Calculated properties

gallium mononitride, F–Cd complex (F_N–Cd_Ga), charge 0, spin 1/2, about C1 symmetry, nucleus: Ga with 4 N at 1.93 to 1.96 Å, 3.12 Å from the atom with the most spin by PBEsol on HSE06 geometries (remark: this charge is never the stable one; the isotropic part lacks core polarization) -> Fermi contact term for ⁶⁹Ga 92.1 MHz, anisotropic part (A∥ − a_iso)/2 of the ⁶⁹Ga hyperfine interaction 3.10 MHz
monoclinic gallium sesquioxide, Rh atom occupying a Ga lattice site (Rh_Ga), charge +1, spin 1/2, on the Ga site with 6 O at a mean 2.00 Å, about Cs symmetry, nucleus: Ga with 6 O at 1.92 to 2.13 Å, 3.12 Å from the atom with the most spin, mean of 2 alike by DD-PBE0 on HSE06 geometries (remark: the isotropic part lacks core polarization) -> Fermi contact term for ⁶⁹Ga 12.1 MHz, anisotropic part (A∥ − a_iso)/2 of the ⁶⁹Ga hyperfine interaction 1.10 MHz